Computed values

* amorphous In-Ga oxide (In:Ga = 1:5), Ga atom (bonded to 5 O; 3.46 Å from the defect) at an O vacancy holding one H (charge -1; as H on metal; the missing O was bonded to 1 In and 2 Ga; nearest metals Ga at 1.6 Å, Ga at 2.0 Å, In at 2.2 Å, Ga at 3.3 Å and Ga at 3.3 Å): LAK on r²SCAN geometries (remark: such values missed their lab check; a learned potential made the glass; metals trap two of the electrons, and in HSE06 such forms are almost never as stable as charge +1) gallium-71 quadrupolar coupling C_Q -12.8 MHz
* Ga-Zn-O in the amorphous phase (Ga:Zn at. ratio 5:1), Ga atom (bonded to 4 O at 1.80 to 1.89 Å) (the 3rd highest in coupling of 3 such), defect-free, quenched sample 5: LAK on r²SCAN geometries (remark: such values missed their lab check; a learned potential made the glass) gallium-71 quadrupolar coupling C_Q -30.9 MHz